Q: What does GGA-PBEsol give for Ag6SbSn in P-6m2 (remark: doubtful)?
A: The enthalpy of mixing ΔH_mix from the P63/mmc end members Ag3Sn and Ag3Sb is 0.576 meV atom⁻¹.

Q: What does HSE03 give for the (100) face of TiV5 in Cmmm (4.3 Å film)?
A: The work function φ is 4.42 eV.

Task: estimate the HSE result for substitutional bismuth on the iron site in L12 FePd3 (1 in 8).
Answer: DOS within ~0.4 eV of EF 0.382 states/eV per atom, spin polarization P close to the Fermi level -31.72 %, total magnetic moment per cell 31.74 μB and max. atomic spin moment ms 3.873 μB

Q: What does r²SCAN give for substitutional titanium on the tantalum site in M'-type gadolinium tantalate (1 in 4)?
A: The substitutional energy is 2.48 eV.

Q: What does rev-vdW-DF2 give for O8Si3W in C222 (remark: doubtful: it includes the strain energy of another functional's geometry)?
A: The enthalpy of formation is -2.33 eV/atom.

Q: What does r²SCAN give for the (010) face of AlAs2Ga2P in Imm2 (5.9 Å film)?
A: The calculated lowest direct bandgap is 0.928 eV.

When FeSi2 (Cmce) is measured, the formation enthalpy is -81.2 kJ/mol (β).
Task: estimate the DFT-LDA result for orthorhombic iron disilicide (remark: doubtful: it includes the strain energy of another functional's geometry).
Answer: enthalpy of formation -0.60 eV/atom

Task: estimate the r²SCAN result for substitutional arsenic on the sulfur site (next to 4 Zn) in MgS3Zn2 in I-4m2 (16.7% As).
Answer: unit cell dimension a 3.847 Å, lattice parameter c 17.09 Å, average of the 4 shortest interatomic distances from the doping site 2.415 Å and ΔV_atom/V_atom 2.472 %